Computed values

With r2SCAN-D4//ωB97X-D3(BJ), we obtain for the gas-phase dissociative electron attachment e⁻ + Co(MeCp)(C4H6) → Co(C4H6) + MeCp⁻ (ligand: butadiene) (remark: not checked against measurements; the double hybrid and the other functionals disagree; a ground state's spin is unsure) a thermochemical threshold at 0 K of 2.68 eV.
Calculations on the Hg_Ti defect in rutile titanium dioxide (space group P4_2/mnm) (charge -2, atom: Ti with 6 O at 1.86 to 2.00 Å, 3.0 Å from the defect) with r2SCAN ΔSCF (remark: such values missed their lab check, which had only other elements) yield a ΔBE(Ti 2p) vs. defect-free bulk of -0.38 eV, an initial-state component of the titanium 2p XPS chemical shift, referenced to the defect-free host of -0.33 eV and a final-state relaxation contribution to the Ti 2p BE shift from the perfect-lattice value of -0.05 eV.
With r2SCAN+rVV10, we obtain for a surface Ga atom (bonded to H and 3 O; 0.2 Å below the adsorbate-free surface's top heavy atom) beside reacted B2H6 (split into B2H5 (on O) and H (on Ga)) on bare β-Ga2O3(010) (coverage 0.73 per nm²) (remark: the surface is metastable, as it has a lower form; other products may be lower) a Ga-H bond distance of 1.53 Å, a minimum Ga–O bond length of 1.79 Å and a longest Ga–O bond length of 2.02 Å.
With RPBE on rescaled r2SCAN geometries, we obtain for a free-standing wire, 0.62 nm across and running along [110], of cubic Al2Sc (space group Fd-3m) (9 atoms per repeat, as Al6Sc3) (remark: functionals differ widely on its moments) a maximum atomic magnetic moment of 0.34 Bohr magnetons, a lowest signed atom-resolved magnetic moment (positive along the largest moment) of -0.01 Bohr magnetons and a Σμ_i over all atoms in the 9-atom cell of 0.62 Bohr magnetons.
With PBEsol on r2SCAN+rVV10 geometries, we obtain for a ferroelectric Pca2_1 Hf0.5Zr0.5O2(111) film sandwiched between Ru(0001) electrodes under short-circuit conditions (6 cation planes thick, ordered alloy, hcp Ru strained to fit the film, abrupt single-domain model, polarization counted from cubic fluorite, polarized from bottom to top, with one added O atom just above cation plane 4 from the bottom (by its place in the cubic fluorite), one per 45 Å², neutral cell) (remark: not checked against measurements; the added atom left the layer that it was put in) a raw formation energy of an added O atom with respect to O2 at 0 K of -3.06 eV.
Calculations on the gas-phase dissociation CrO2(OH)(OtBu) → CrO(OH)(OtBu) + O with ωB97M-V//ωB97X-D3(BJ) (remark: not checked against measurements; the double hybrid and the other functionals disagree) yield a bond dissociation energy at 0 K of 3.93 eV.
With PBE0-D3(BJ)//ωB97X-D3(BJ), we obtain for the gas-phase dissociative ionization e⁻ + MnCp(CO)2(CNMe) → MnCp(CO)2⁺ + CNMe + 2 e⁻ (CNMe: methyl isocyanide) (remark: the double hybrid and the other functionals disagree; a ground state's spin is unsure) a thermochemical threshold at 0 K of 8.72 eV.
With r2SCAN on r2SCAN+rVV10 geometries, we obtain for a Ga atom (in ClGa; bonded to Cl) of reacted GaCl3 (split into ClGa (on Ti) and 2 × Cl (on Ti)) on bare TiN(100) (coverage 0.86 per nm²) (remark: other products may be lower) an initial-state Bader charge of Ga (no core hole) of 0.69 e, a Bader charge on Ga in the core-hole state, including the charge of the hole of 0.90 e and an adsorbate Bader electron gain in the core-hole state (overstates charge transfer) of 0.66.
Calculations on the gas-phase reaction [Ga(CF3)3]2 → 2 Ga(CF3)3 with a collision-limit estimate on PBE0-D3(BJ) (remark: not checked against measurements) yield an upper-bound log10 k(p→∞) at 200 °C, with k in s⁻¹ of 11.9.
With ωB97M-V/SMD//B3LYP-D4, we obtain for the reaction of SiF3-N(SiH3)2 (cluster model of silicon nitride) with H2O2 in water that cleaves the Si-N bond of the cluster while leaving the O-O bond of H2O2 intact (3 further explicit waters, etchant at 1 mol/L, associative path) (remark: this method missed its lab check) a reactant complex (RC) electronic energy relative to infinitely separated reactants of -24.4 kJ mol⁻¹, an E_el(TS1, Si-O formation) − E_el(separated reactants) of -22.0 kJ mol⁻¹, a relative electronic energy of the first intermediate (adduct, separated reactants = 0) of -43.4 kJ mol⁻¹, a second-step (H transfer) transition-state electronic energy relative to the reactants at infinite separation of -10.8 kJ mol⁻¹, an electronic energy of the adduct intermediate IM2 with respect to the separated reactants of -50.1 kJ mol⁻¹ and an electronic energy of TS3 (H transfer) relative to the separated reactants of -20.8 kJ mol⁻¹.
Calculations on an In atom (bonded to 6 O; 3.90 Å from the defect) at interstitial H (charge -1; as H on metal; nearest metals In at 1.9 Å, In at 2.0 Å, In at 2.8 Å, In at 3.3 Å and In at 3.6 Å) in amorphous In2O3 with r2SCAN (remark: such values missed their lab check, which had only other elements; a learned potential made the glass; usually not the lowest form at this charge) yield a quadrupole coupling constant C_Q of ¹¹⁵In of -191 MHz and a quadrupole asymmetry parameter η of 0.02.
With RPBE, we obtain for P bound to a monovacancy in hexagonal Co (cobalt) (space group P6_3/mmc) (ferromagnetic, vacancies in equilibrium, under 1 bar of P2, if no compound forms) (remark: not checked against measurements; beyond the dilute limit, so only a formal value) a common logarithm of the equilibrium P-to-host atom ratio in solid solution at 100 °C of 11.6, a common logarithm of the equilibrium P-to-host atom ratio in solid solution at 400 °C of 4.7 and a common logarithm of the equilibrium P-to-host atom ratio in solid solution at 800 °C of 1.5.
Calculations on the reaction Sc(MeCp)3* → Sc(cyclo[C(CH2)CHCHCHCH])(MeCp)2* + H* on Al/Sc-terminated Al3Sc(111) precovered with 6.9 CH3 per nm² (2.03 nm² cell) with r2SCAN+rVV10//rev-vdW-DF2 (remark: the same calculation in rev-vdW-DF2 missed its lab check on clean surfaces' barriers; the surface itself rearranges; the layer rearranges into a higher form than its reference, and a lower one may exist; it binds differently on the clean surface) yield an E_TS(covered) − E_TS(clean), both relative to the gas phase of 1.22 eV.
With BEEF-vdW on rescaled rev-vdW-DF2 geometries, we obtain for Ru in place of one Ni atom 4.3 Å below the Al-terminated NiAl(100) surface (remark: the same calculation in rev-vdW-DF2 missed its lab check on pure metals; the clean slab may be magnetic) an E_sub (Ru from Ru(s), Ni to FM Ni(s)) of -0.03 eV.
Calculations on Pd migration by the interstitial mechanism in Mo3Si (space group Pm-3n) with optB86b-vdW on r2SCAN geometries (remark: not checked against measurements) yield a migration barrier in all three dimensions of 1.33 eV and a solution energy at the highest saddle point, relative to bulk Pd of 7.01 eV.
Calculations on α-quartz SiO2(0001) with 9.7 F per nm², after replacing 2.1 O per nm² by 2 F each (1.44 nm² cell) with r2SCAN+rVV10 yield a vacuum level shift relative to the unmodified surface, referenced to the electrostatic potential deep in the slab of 0.02 eV.
With harmonic transition-state theory on r2SCAN+rVV10//rev-vdW-DF2, we obtain for Ni(CH2CHCH2)2* → Ni(CH2CHCH2)(CH2CCH2)* + H* on the Ni-terminated (100) surface of δ-Ni2Si (b < a < c setting) with 2.9 N(CH3)2/nm² preadsorbed (1.05 nm² cell) (remark: the same calculation in rev-vdW-DF2 missed its lab check on clean surfaces' barriers; the layer rearranges into a higher form than its reference, and a lower one may exist; may be too fast, as any rise to the separated fragments isn't counted) a log10 of the reactive sticking coefficient at 300 °C, neglecting site blocking by the layer of 0.0.
With rev-vdW-DF2//r2SCAN+rVV10, we obtain for the reaction H2(g) + CH3* → H* + CH4(g) (exchange with a surface group; the molecule's H atom bonds to the surface group's C atom, and the rest of the molecule stays on the surface) at a surface In atom on otherwise bare InN(10-10) (a neighbouring N bears H, 1.61 nm² cell) (remark: not checked against measurements) an E_ads before reaction (negative = bound) of -0.10 eV, a reaction energy ΔE, separated reactants → separated products of 0.10 eV, a pre-desorption reaction energy, from separated reactants to adsorbed products of -0.13 eV and a desorption energy of the volatile product of 0.24 eV.
With HSE06 on r2SCAN geometries, we obtain for a Ga atom (bonded to 4 O; 2.31 Å from the defect) at interstitial H (charge -1; as a hydroxyl; nearest metals Ga at 2.2 Å, Ga at 2.3 Å, In at 2.7 Å, Ga at 3.3 Å and Ga at 3.6 Å) in a-In-Ga-O (cation ratio In:Ga = 1:5) (remark: such values missed their lab check; a learned potential made the glass; the structure isn't a minimum in HSE06; it may ionize in a larger cell; metals trap two of the electrons, and in HSE06 such forms are almost never as stable as charge +1) a ⁷¹Ga quadrupolar coupling constant C_Q of -19.3 MHz.
Calculations on the Te_P defect in tetragonal ordered In0.5Al0.5P (space group P-4m2) (with the pure elements as reservoirs) with rev-vdW-DF2 with HSE06 band edges (remark: not converged with the cell's size; not checked against measurements) yield an energy of defect formation with the Fermi level at the gap centre of 0.67 eV and a thermodynamically stable charge state at E_F = E_VBM + E_g/2 of 1 e.
With ωB97M-V//r2SCAN+rVV10, we obtain for the reaction Sn* + 4 F* + CH3SH(g) → Sn vacancy + SnF3(SCH3)(g) + HF(g) at a top Sn atom (originally bonded to 6 F) on SnF4(001) (1.65 nm² cell) (remark: r2SCAN+rVV10 missed its lab check on which materials etch) a total reaction energy per atom removed of 3.94 eV.
Calculations on the recoil ejection of HfS3 from the surface of initially bare monoclinic HfO2(-111), then modified (O replaced by S: 5.3 per nm²) (kick along the outward normal to the group HfS3 as a whole with ligands that it shared with its neighbours, which has 3 Hf-O and 5 S-Hf bonds to the surface and whose Hf lies 1.44 Å below the highest atom, 1.31 nm² cell at 0 K) with PBEsol on r2SCAN geometries (remark: not checked against measurements) yield an unrelaxed removal energy of neutral HfS3 (all atoms fixed) of 17.15 eV.
Calculations on a C atom (bonded to H, 2 C and Pt) of intact adsorbed Pt(MeCp)Me3 on bare Ge(100), with buckled dimers (p(2×2)) (coverage 0.78 per nm²) with PBEsol ΔSCF on r2SCAN+rVV10 geometries (remark: its lab check passed, but had no case like this; partly dissociated, with a bond stretched by over 18%; at best metastable, as a reacted form is lower; less sure, as electrons probably drifted into a level that the hole pulls down) yield a binding energy E_b of the carbon 1s level with respect to the vacuum level of the surface without adsorbates (calibrated to one measured line) of 289.15 eV.
With HISS, we obtain for the Ni_Y defect in bixbyite yttria (on the Y site with 6 O neighbours at a mean 2.28 Å, net spin 1 μB at charge 0 and 2 μB at charge -1) (remark: this method missed its lab check) an acceptor level (0/-1) above E_v of 1.58 eV and an acceptor level (0/-1) below E_c of 4.84 eV.
With harmonic transition-state theory on r2SCAN+rVV10//rev-vdW-DF2, we obtain for the reaction BH3* → BH2* + H* on Ir(111) precovered with 1.9 hfac per nm² (1.61 nm² cell, hfac: hexafluoroacetylacetonate) (remark: the same calculation in rev-vdW-DF2 missed its lab check on clean surfaces' barriers; no saddle was found on the path) a decadic logarithm of the forward rate coefficient in s⁻¹ at 200 °C of 12.5, a decadic logarithm of the forward rate coefficient in s⁻¹ at 300 °C of 12.9, a decadic logarithm of the forward rate coefficient in s⁻¹ at 400 °C of 13.1 and a log10(k_rev/s⁻¹) at 300 °C, per site at unit coverages of 12.7.
Calculations on CH3C(CH2)NC(CH2)NC(CH2)CH3* dissociating to CH3C(CH)NC(CH2)NC(CH2)CH3* + H* on Al/Cu-terminated η2-CuAl(001) (b < c < a) with harmonic transition-state theory on r2SCAN+rVV10//rev-vdW-DF2 (remark: the same calculation in rev-vdW-DF2 missed its lab check on barriers) yield a decadic logarithm of the forward rate coefficient in s⁻¹ at 200 °C of 1.9, a decadic logarithm of the forward rate coefficient in s⁻¹ at 300 °C of 3.9, a decadic logarithm of the forward rate coefficient in s⁻¹ at 400 °C of 5.3 and a log10(k_rev/s⁻¹) at 300 °C, per site at unit coverages of 3.4.
Calculations on the reaction AlEt3 → AlEt2* + Et* (dissociative adsorption) on unpassivated Si(100) with a p(2×2) buckled-dimer reconstruction (1.18 nm² cell) with r2SCAN+rVV10 yield a final-state Al–Si bond length (new bond) of 2.45 Å and a final-state C–Si bond length (new bond) of 1.91 Å.
With ωB97M-V/SMD//B3LYP-D4 with no outer waters, we obtain for the aqueous conversion of [TiO(C2H6O2)(H2O)3]²⁺ (distorted octahedral, singlet, ligand bound by 2 alcohol OH, protonated at coordinated alcohol O ×2) to [Ti(C2H5O2)(OH)(H2O)4]²⁺ (octahedral, singlet, ligand bound by 1 alcohol O, protonated at alcohol O) (balanced by liquid water; ligand, in any protonation state: ethylene glycol) (remark: not checked against measurements) a standard Gibbs energy difference (products − reactants) at 25 °C of 9.3 kJ mol⁻¹.
With r2SCAN-D4//ωB97X-D3(BJ), we obtain for the reactant complex of the gas-phase reaction MoO2(acac)2 + cyclo[NHSiH2NHSiH2] → MoO(cyclo[NSiH2NHSiH2])(acac)2(OH) (singlet; second reactant: a molecular model of a silazane ring of two Si; surface modeled: silicon nitride; acac: acetylacetonate) (remark: not checked against measurements; a structure keeps a stray imaginary mode) a H_rel (298 K, separated reactants as zero) of -32.7 kJ mol⁻¹.
Calculations on Ta on Hf's site next to interstitial O in HfZrO4 (space group Pc) (polar orthorhombic phase, Hf and Zr in alternate (001) planes, charge -2, spin 1/2, about C1 symmetry, nucleus: Zr with 7 O at 2.03 to 2.30 Å, 3.42 Å from the atom with the most spin) with r2SCAN on HSE06 geometries yield an atomic spin population (Voronoi partitioning) of 0.012 electrons.
Calculations on an O atom (bonded to 2 In and 1 Zn; 3.02 Å from the defect) at interstitial H (charge +1; as a hydroxyl; nearest metals Zn at 2.5 Å, In at 2.6 Å, In at 2.7 Å, In at 3.1 Å and Zn at 3.1 Å) in a-In-Zn-O (cation ratio In:Zn = 2:1) with r2SCAN (remark: not checked against measurements; a learned potential made the glass; includes a lasting rearrangement of the glass; without the cell's charged background, about 0.2 eV higher per unit of positive charge; with the core hole its sign may differ) yield an initial-state chemical shift of the O 1s binding energy from its mean in the defect-free film of -0.17 eV and a ΔE_B(O 1s, initial state) with respect to the same site in the defect-free cell of 0.01 eV.
Calculations on tetragonal MgF2 (magnesium fluoride) (space group P4_2/mnm) (rutile-type structure, in tension along [110], other stresses relaxed) with r2SCAN yield a volume change at 1% tensile strain of 0.7 %, a volume change at 2.5% tensile strain of 1.8 %, a volume change at 5% tensile strain of 3.6 % and a volume change at 7.5% tensile strain of 5.6 %.